Simulation summary

Within r²SCAN-D4//ωB97X-D3(BJ), the gas-phase reaction H2O + Si(NH2)(OSiH3)3 → NH3 + Si(OH)(OSiH3)3 (second reactant: a molecular model of an amino group on oxide; surface modeled: silicon oxynitride) (remark: not checked against measurements) is found to have an activation enthalpy at 298 K relative to the separated reactants on the singlet surface of 76.6 kJ mol⁻¹.
Within dielectric-dependent range-separated hybrid r²SCAN, Se_S in free-standing monolayer 1T-HfS$_{2}$ (remark: the defect holds the carrier little better than the perfect sheet does; no stable state was found at the charge between them; a charge is only barely stable; such values missed their lab check) is found to have a (2+/0) CTL above the VBM of 0.20 eV, a (2+/0) CTL below the CBM of 2.85 eV and a vacuum-aligned ε(+2/0) of -7.29 eV.
Within PBEsol + Boltzmann transport with a constant mean free path, NbSiAs (space group #129) (r²SCAN geometry) (remark: not checked against measurements) is found to have a three-axis average of the transverse orbital MR at a field-mean free path product of 100 T nm of 6.0 %, a three-axis average of the transverse orbital MR at a field-mean free path product of 1000 T nm of 160 %, a relative resistivity change from orbital motion in a longitudinal magnetic field, averaged over three axes at Bℓ = 100 T nm of 2.3 % and a relative resistivity change from orbital motion in a longitudinal magnetic field, averaged over three axes at Bℓ = 1000 T nm of 24 %.
the reaction CH3N* → CH3* + N* on Si-terminated ZrSi2(021) (axes c < a < b) was studied in RPBE//rev-vdW-DF2, where its activation energy from the adsorbed reactant equals 1.97 eV.